Computed values

BaNiBi2 (Cmcm)
functional: r2SCAN+rVV10
mean atomic volume: 28.4 Å³ per atom

VP5O15 (Pc)
functional: r2SCAN+rVV10
mean atomic volume: 12.6 Å³ per atom